Computed values

Q: What does PET-MAD-S 1.6 (machine-learned potential) give for C substituting for B in Cr2B (space group I4/mcm) (1 in 8)?
A: The energy of substitution is 1.10 eV.

Task: estimate the DFT-LDA result for As_S (next to 3 Sn) in ZrSn3S4Se4 (space group C2/m) (site fraction 1/8).
Answer: calculated HOMO-LUMO gap 0.000 eV